O vacancy with added NH near the a-Al2O3/a-InGaZnO4 interface, d_int = 5.1 Å (in a-Al2O3, from interface #1) | TASK (remark: one site in one model; a metastable level in HSE06; the glass itself may hold the carrier; the passivant doesn't stay bonded at the defect; the same calculation in HSE06 missed its lab check) | transition level above valence band of amorphous InGaZnO4 (+2/+1): 0.54 eV
V_O with 2 N substituted for 2 adjacent O near the amorphous SiO2/amorphous InGaZnO4 interface (model 2), d_int = 3.2 Å (in a-InGaZnO4, from interface #1) | TASK (remark: one site in one model; a metastable level in HSE06; the defect moves or rebonds away from this site; includes a wider rearrangement of the stack; the same calculation in HSE06 missed its lab check) | transition level above valence band of amorphous InGaZnO4 (+2/+1): 1.36 eV